Computed values

We ran r2SCAN meta-GGA on an O atom (bonded to 3 In and 1 Zn; 2.95 Å from the defect) at an O vacancy (charge +2; the missing O was bonded to 1 In and 3 Zn; nearest metals Zn at 1.9 Å, Zn at 2.1 Å, In at 2.6 Å, Zn at 2.9 Å and Ga at 3.3 Å) in amorphous InGaZnO4 generated with a cooling rate of 270 K/ps (remark: such values missed their lab check; a learned potential made the glass; includes a lasting rearrangement of the glass) and found that its ¹⁷O C_Q is -1.97 MHz and its electric field gradient asymmetry parameter is 0.59.